crystal, case, method, remark, result
adsorbate-free MgO(100), "band of the C-H stretch of CH3 bonded to N (the highest in wavenumber of 3 such; 2 modes per cell) at the reacting site after the step SiMe3(NMe2) → SiMe3* + NMe2*, cell area 1.4 nm²", r²SCAN+rVV10, the product may have lower forms, "average interatomic distance in the bonds that stretch 1.096 Å; interatomic force constant along the bond axis, from the Cartesian Hessian 28.2 eV/Å²"
Q³ α-cristobalite SiO2(101) surface (4.9 SiOH nm⁻²), "band of the O-H stretch of weakly hydrogen-bonded OH bonded to Si (one mode per cell) at the reacting site before the step O-SiMe3* + GaMe3 → O-GaMe2* + SiMe4 (earlier: SiMe3(NMe2) binds at O-H and loses NMe2 as HNMe2), cell area 1.6 nm²", PBEsol, -, average interatomic distance in the bonds that stretch 0.978 Å
clean Ru(0001), "band of the C-H stretch of CH3 bonded to N (mixed with the antisymmetric C-H stretch of CH3 bonded to N; the 3rd highest in wavenumber of 7 such; one mode per cell) at the reacting site after the step Ta(NMe2)5 → Ta(NMe2)4* + NMe2*, cell area 1.0 nm²", r²SCAN+rVV10, the product may have lower forms, "average interatomic distance in the bonds that stretch 1.096 Å; interatomic force constant along the bond axis, from the Cartesian Hessian 28.8 eV/Å²; portion of the band attributable to the stated motion 62 %"
"Ge(100)-(2×1), with one OH and one H on each dimer, and every OH on the same side of the row", "band of the Ge-O stretch of OH bonded to Ge (2 modes per cell) at the reacting site after the step O-H* + Hf(NEtMe)4 → O-Hf(NEtMe)3* + HNEtMe, 1.3 nm² cell", r²SCAN+rVV10, the product may have lower forms, "average interatomic distance in the bonds that stretch 1.807 Å; interatomic force constant along the bond axis, from the Cartesian Hessian 19.1 eV/Å²"
clean Ir(111), "band of the symmetric C-H stretch of CH3 bonded to C (the lower in wavenumber of 2 such; one mode per cell) at the reacting site after the step ZnEt2 → ZnEt* + Et*, cell area 1.0 nm²", rev-vdW-DF2, the product may have lower forms, average interatomic distance in the bonds that stretch 1.108 Å
otherwise H-covered Si(110), "band of the Si-H stretch of SiH bonded to three Si (one mode per cell) beside the reacting site before the step SnH4(g) → SnH3* + H* (at two bonded surface atoms (bare Si and bare Si)), 1.3 nm² cell", PBEsol, -, average interatomic distance in the bonds that stretch 1.509 Å
"β-Si3N4(0001) (NH2: 6.0 nm⁻², NH: 6.0 nm⁻²)", "band of the antisymmetric Si-N stretch of N bonded to Hf and two Si (one mode per cell) at the reacting site after the step N-H* + HfBr4 → N-HfBr3* + HBr, cell area 1.5 nm²", rev-vdW-DF2, the product may have lower forms, average interatomic distance in the bonds that stretch 1.713 Å
"hydroxylated monoclinic HfO2(-111), with 2.3 terminal OH and 2.3 bridging OH per nm²", "band of the Si-O stretch of O bonded to three Hf and Si (mixed with the bend of OH bonded to two Hf; 2 modes per cell) at the reacting site after the step O-H* + Si2Cl6 → O-Si(SiCl3)Cl2* + HCl (SiCl3 = trichlorosilyl), 1.3 nm² cell", rev-vdW-DF2, the product may have lower forms, average interatomic distance in the bonds that stretch 1.788 Å
amorphous InGaZnO4 with 6.9 OH per nm², "band of the Ga-O stretch of O bonded to Ga and W (one mode per cell) at the reacting site after the step O-H* + WF6 → O-WF5* + HF, 1.2 nm² cell", rev-vdW-DF2, "one small patch, and a learned potential made the glass; the product may have lower forms", average interatomic distance in the bonds that stretch 1.916 Å
clean W(110), "band of the W-C stretch of CH bonded to two C and W (mixed with the symmetric W-C stretch of CH bonded to two C and two W; C-C stretch of CH bonded to two C and W; the lower in wavenumber of 2 such; one mode per cell) at the reacting site after the step RuCp2 → Ru(C5H5)* + C5H5*, cell area 1.1 nm²", r²SCAN+rVV10, the product may have lower forms, "average interatomic distance in the bonds that stretch 2.142 Å; interatomic force constant along the bond axis, from the Cartesian Hessian 9.2 eV/Å²; portion of the band attributable to the stated motion 43 %"
bare InP(110), "band of the Mo-P stretch of P bonded to three In and Mo (mixed with the motion of the slab's own bonds; one mode per cell) at the reacting site after the step MoO2Cl2 → MoO2Cl* + Cl*, 1.5 nm² cell", r²SCAN+rVV10, the product may have lower forms, "average interatomic distance in the bonds that stretch 2.350 Å; interatomic force constant along the bond axis, from the Cartesian Hessian 10.6 eV/Å²; portion of the band attributable to the stated motion 69 %"
clean Mo(110), "band of the symmetric Mo-C stretch of CH2 bonded to C and two Mo (mixed with the skeletal bend at CH2 bonded to C and three Mo; one mode per cell) at the reacting site after the step Et* → CH2=CH2* + H* (earlier: Et is adsorbed alone), cell area 1.1 nm²", PBEsol, the product may have lower forms, average interatomic distance in the bonds that stretch 2.191 Å
bare Al(111), "band of the Al-C stretch of C bonded to Al and O (one mode per cell) at the reacting site after the step Mo(CO)6 → Mo(CO)5* + CO*, 1.1 nm² cell", rev-vdW-DF2, the product may have lower forms, average interatomic distance in the bonds that stretch 2.026 Å
H-passivated Si0.5Ge0.5(100)-2×1 surface with one H atom per dimer atom, "band of the Hf-N stretch of N bonded to two C and Hf (mixed with the rock of CH3 bonded to C; 2 modes per cell) at the reacting site after the step Si-H* + Hf(NEtMe)4 → Si-Hf(NEtMe)3* + HNEtMe, cell area 1.2 nm²", r²SCAN+rVV10, one random arrangement of the alloy; the product may have lower forms, "average interatomic distance in the bonds that stretch 2.006 Å; interatomic force constant along the bond axis, from the Cartesian Hessian 20.2 eV/Å²; portion of the band attributable to the stated motion 31 %"
"AlN(10-10), with one NH2 on each top Al and one H on each top N", "band of the free N-H stretch of hydrogen-bonded NH2 bonded to Al (one mode per cell) at the reacting site before the step N-H* + N-Hf(NH2)3* → (N)2Hf(NH2)2* + NH3 (earlier: HfCl4 binds at N-H and loses Cl as HCl, then NH3 replaces the grafted group's Cl with NH2, releasing HCl (three times)), 0.9 nm² cell", rev-vdW-DF2, -, average interatomic distance in the bonds that stretch 1.019 Å
H/In0.5Ga0.5P(001)-2×2, "band of the P-P stretch of PH2 bonded to P (one mode per cell) at the reacting site after the step PH3(g) + H* → PH2* + H2(g) (at a surface P atom; with one H on each dimer), cell area 1.3 nm²", rev-vdW-DF2, the product may have lower forms, average interatomic distance in the bonds that stretch 2.206 Å
clean Rh(111), "band of the symmetric Rh-C stretch of C bonded to O and three Rh (mixed with the motion of the slab's own bonds; one mode per cell) at the reacting site after the step Ni(CO)4 → Ni(CO)3* + CO*, cell area 1.0 nm²", r²SCAN+rVV10, the product may have lower forms, "average interatomic distance in the bonds that stretch 2.065 Å; interatomic force constant along the bond axis, from the Cartesian Hessian 2.8 eV/Å²; portion of the band attributable to the stated motion 28 %"